Formula & Method & Remark & Reaction energy (each species adsorbed separately) [eV] \\
\hline
splitting of CCHCH(C)O* into co-products CCHO* and CHC* on the (211) face of iridium & rev-vdW-DF2 & not checked against measurements & -0.99 \\